Computed values

Calculations on Sc2Zr3S7 in P-1 with r2SCAN yield an E_form of -1.97 eV/atom. With PBEsol, we obtain for Y2TiAl3 in R-3m an E_form of -0.45 eV/atom. Calculations on CsSnF₃ (cesium tin fluoride) in R3m with r2SCAN yield an E_form of -2.66 eV/atom. With r2SCAN, we obtain for CsGa₇ in R3̄m an E_form of -0.16 eV/atom. Calculations on LaCuTe₂ in P3m1 with r2SCAN+rVV10 yield an E_form of -1.11 eV/atom. Calculations on K₄In₁₄Bi₉ in R3m with r2SCAN+rVV10 yield an E_form of -0.18 eV/atom. Calculations on Ba₂AgH₆ in Fm3̄m with r2SCAN yield an E_form of -0.28 eV/atom. With r2SCAN+rVV10, we obtain for Ca₂Ga₂O₂Se₃ in P3̄m1 an E_form of -1.89 eV/atom. With r2SCAN, we obtain for Ca₃Mg₂AgPb₃ in P6̄m2 an E_form of -0.44 eV/atom. Calculations on BNH₂ in R3m with r2SCAN yield an E_form of -0.63 eV/atom. Calculations on BiPSe₂S₂ in P1̄ with r2SCAN+D4 yield an E_form of -0.32 eV/atom. With r2SCAN, we obtain for InAlO₂ in Pbca an E_form of -2.26 eV/atom. With r2SCAN+rVV10, we obtain for Mg3ZnTa2O9 in P3c1 an E_form of -2.95 eV/atom. Calculations on CeHf2O6 in Pca21 with r2SCAN yield an E_form of -3.72 eV/atom. With r2SCAN, we obtain for La2Rh3Ga in R-3m an E_form of -0.86 eV/atom. With r2SCAN+rVV10, we obtain for CaAgVO₄ in Cmcm an E_form of -2.44 eV/atom. Measurements on V2O5 (Pmmn) find a formation enthalpy of -373 kcal/mol (298 K). Calculations on V₂O₅ (vanadium(V) oxide) in C2/m with r2SCAN+rVV10 yield an E_form of -2.46 eV/atom. Calculations on Ti₃Ir₂PdGa₃ in P6̄2m with r2SCAN yield an E_form of -0.83 eV/atom. With r2SCAN, we obtain for LiZnP (lithium zinc phosphide) in P6₃mc an E_form of -0.62 eV/atom. Calculations on half-Heusler LiMgP with r2SCAN+rVV10 yield an E_form of -0.90 eV/atom. With PBEsol, we obtain for Sr₂In₅Al in P4/mmm an E_form of -0.28 eV/atom. Calculations on SbSCl in Pnma with r2SCAN+rVV10 yield an E_form of -0.69 eV/atom. With r2SCAN+D4, we obtain for NbOBr2 in Imm2 an E_form of -1.78 eV/atom. In experiments on Sc(OH)3 (Im-3), the formation enthalpy is -1364 kJ/mol (298.15 K). With r2SCAN+D4, we obtain for ScO(OH)·H2O in P21 an E_form of -2.07 eV/atom. Experiment gives Al2Si2O5(OH)4 (P1) a formation enthalpy of -964.47 kcal/mol (kaolinite, 298 K). Calculations on Al₂Si₂O₅(OH)₄ in P1 with r2SCAN+rVV10 yield an E_form of -2.46 eV/atom. Calculations on KNaSb2S4 in P1 with r2SCAN yield an E_form of -0.81 eV/atom. With r2SCAN, we obtain for Ca₂TiTaN₄ in R3̄m an E_form of -1.53 eV/atom. With r2SCAN, we obtain for Ra₂Ba₃Ge₃ in I4cm an E_form of -0.57 eV/atom. With r2SCAN, we obtain for Mg₃AuCd₃Ga₂ in P6̄2m an E_form of -0.17 eV/atom. With r2SCAN, we obtain for verneite (Na₂Ca₃Al₂F₁₄) an E_form of -3.89 eV/atom. With r2SCAN+rVV10, we obtain for Hf₃ZrHg₅ in I4mm an E_form of -0.15 eV/atom. Calculations on Li₄Y₃Ge₄ in Immm with r2SCAN yield an E_form of -0.75 eV/atom.